Computed values

When Mo₂(BO₃)F₃ (R32) is calculated with r2SCAN meta-GGA, the K0 is 139 GPa. We ran r2SCAN meta-GGA on CuSc₂TaN₄ (P3̄m1) and found that its formation energy per atom is -1.2 eV atom⁻¹. We ran r2SCAN meta-GGA on TiTa₂AgZnSn₂Ge (Pmm2) and found that its V/N is 18 Å³ per atom. We ran r²SCAN+rVV10 on InBi₂Te (P3̄m1) and found that its V/N is 36 Å³ per atom. We ran r²SCAN+U on CoRh₃O₆ (Pna2₁) and found that its maximum local magnetic moment is 2.36 μB, its magnetization is 0.00 T and its energetic preference for ferromagnetism over the lowest-lying alternative ordering is -7 meV per magnetic atom. We ran r²SCAN+rVV10 on HfNi₄As₄ (C2/m) and found that its total magnetic moment per atom is 0.0 μB/atom. When Sc₃Fe₂Ge₃ (Cmcm) is calculated with r2SCAN meta-GGA, the shear elastic modulus is 56 GPa and the Young's modulus of elasticity is 142 GPa. When ZrSnGe (Fdd2) is calculated with r2SCAN meta-GGA, the formation energy per atom is -0.5 eV atom⁻¹. We ran r²SCAN+U on MgMo₃O₆ (Pc) (remark: not an altermagnet) and found that its current spin polarization along the optimal direction is 0.00 %, its largest altermagnetic band splitting is 0.00 eV and its mean altermagnetic band splitting is 0.000 eV. When Fe₂ScSbS₅ (P2₁) is calculated with r²SCAN+rVV10, the formation energy per atom is -0.7 eV atom⁻¹. When WSb₂F (C2/m) is calculated with r²SCAN+rVV10, the maximum local magnetic moment is 0.10 μB, the magnetization is 0.01 T, the magnitude of the spin polarisation P at the Fermi energy is 35 % and the energetic preference for ferromagnetism over the lowest-lying alternative ordering is 17 meV per magnetic atom. When Zr3C (P3m1) is calculated with r2SCAN meta-GGA, the V/N is 19 Å³ per atom. When the (311) surface of Ti2MnCo (Fm-3m) is calculated with r2SCAN meta-GGA, the workfunction is 3.4 eV. We ran r2SCAN meta-GGA on PdHf₂O₆ (C2/c) and found that its computed minimum vertical gap between the valence and conduction bands is 1.70 eV. We ran r²SCAN+rVV10 on AgSbTe3 (R3m) and found that its volumetric mass density is 6.82 g/cc, its energy relative to competing phases is 36 meV per atom and its E_coh is 2.75 eV atom⁻¹. We ran r2SCAN meta-GGA on Zr₂SbO₆ (Cc) and found that its formation energy per atom is -3.0 eV atom⁻¹. When MnZr₂Se₄ (C2/m) is calculated with PBEsol+DMFT at 600 K with a fixed double counting, paramagnetic, the DMFT gap in the paramagnetic phase is 0.0 eV, the largest single-axis instantaneous local moment from dynamical mean-field theory is 4.10 μB and the maximum persistent local moment μ_loc (one Cartesian component, paramagnetic DMFT) is 4.00 μB. When Li₄MnO₃ (P6₃/mmc) is calculated with r²SCAN+U, by a search for non-collinear orders, the total magnetic moment allowing for noncollinear order is 0.00 μB per formula unit. When ZrSnO4 (Cmmm) is calculated with HSE06 hybrid DFT, the computed E_gap is 3.9 eV. We ran r²SCAN+rVV10 on Bi₂PtO₆ (P2₁2₁2₁) (nonmagnetic calculation) and found that its V/N is 14 Å³ per atom. We ran r²SCAN+rVV10 on PdGaS₃ (Pnnm) and found that its formation energy per atom is -0.6 eV atom⁻¹. When V₂Mn₂Fe₂GeSi₄ (Ibam) is calculated with r2SCAN meta-GGA, the shear elastic modulus is 102 GPa and the Young's modulus of elasticity is 249 GPa. We ran r2SCAN meta-GGA on Tm₂YbS₄ (Pnma) (remark: 4f moments left out; the magnetic order is undecided) and found that its total magnetic moment per atom is 0.0 μB/atom. We ran r2SCAN meta-GGA on Nb₄Si₃ (Pnma) and found that its volumetric mass density is 6.83 g/cc, its energy relative to competing phases is 39 meV per atom, its E_coh is 6.34 eV atom⁻¹ and its total DOS at the Fermi energy is 0.57 per eV per atom. We ran r2SCAN meta-GGA on HfMnZn₂ (P6₃/mmc) and found that its total magnetic moment per atom is 0.0 μB/atom. When the (10-13) surface of Ta2NbMn3 (P-3m1) (no spin) is calculated with r2SCAN meta-GGA, the specific surface energy is 3.4 J m⁻². When the (001) surface of Ge₃N₄ (Cm) is calculated with r2SCAN meta-GGA (remark: may be polar), the specific surface energy is 1.0 J m⁻². When La2CoAs4 (Pm) (double counting: fixed, kelvin: 600) is calculated with PBEsol+DMFT at 600 K with a fixed double counting, the DMFT magnetic-ion character of the band-edge states (lesser of the two edge values, 0 if there is no gap or a broad band defines it) is 0.00 %. When Au₂RuTe₃ (P6₃/mmc) is calculated with r²SCAN+rVV10, the volumetric mass density is 9.13 g/cc, the energy relative to competing phases is 372 meV per atom, the E_coh is 3.50 eV atom⁻¹ and the total DOS at the Fermi energy is 0.72 per eV per atom. We ran r²SCAN+rVV10 on Nb4P3N (P-6m2) and found that its energy relative to competing phases is 92 meV per atom, its E_coh is 6.42 eV atom⁻¹ and its total DOS at the Fermi energy is 0.30 per eV per atom. We ran HSE06 hybrid DFT on ordered Ga₀.₇₅Al₀.₂₅N (I4̄2m) and found that its V/N is 11 Å³ per atom. We ran r2SCAN meta-GGA on InTi₄N₅ (C2) and found that its V/N is 11 Å³ per atom.